Calculated properties

compound & symmetry & theory & compression modulus [GPa] \\
\hline
KCo2O4 & P21/m & r2SCAN+rVV10 & 104 \\
Cd3Sb2 & P-1 & r2SCAN+rVV10 & 35 \\